Compound & Space group & Case & Theory & Remark & Result \\
\hline
4H-SiC & - & titanium-nitrogen pair (TiSi–NC), most stable configuration of each charge state & DD-r2SCAN & not checked against measurements & lowest principal value of the elastic dipole (positive if it expands the crystal) (charge 0) -0.5 eV; middle principal value of the elastic dipole (positive if it expands the crystal) (charge 0) 7.8 eV; highest principal value of the elastic dipole (positive if it expands the crystal) (charge 0) 10.9 eV \\
α-Al2O3 & R-3c & Pb on Al's site, in its lowest form at each charge & r2SCAN & not checked against measurements & lowest principal value of the elastic dipole (positive if it expands the crystal) (charge +1, Fermi level at the valence band top) 19.7 eV; middle principal value of the elastic dipole (positive if it expands the crystal) (charge +1, Fermi level at the valence band top) 19.7 eV; highest principal value of the elastic dipole (positive if it expands the crystal) (charge +1, Fermi level at the valence band top) 22.8 eV \\